Calculated properties

Q: What does PBE give for BaReN3 (Cmcm) (no spin)?
A: The average volume per atom is 18.2 Å^3/atom.